bare W(110) slab, reaction Hf(MeCp)2Me(OMe) → Hf(MeCp)2(OMe)* + Me* (Hf(MeCp)2Me(OMe) = methoxo(methyl)bis(methylcyclopentadienyl)hafnium) at a full inhibitor layer of pyridine (bound by pyridine → C5H4N* + ½ H2; 4.7 per nm²), 10 Pa gas pressure, 1.48 nm² cell / transition-state theory on rev-vdW-DF2//r²SCAN+rVV10 (remark: not checked against measurements; from a constrained structure, not a true saddle; with estimated vibrations) / log10 of the rate constant of the reaction from the adsorbed state in s⁻¹ (250 °C) -34.8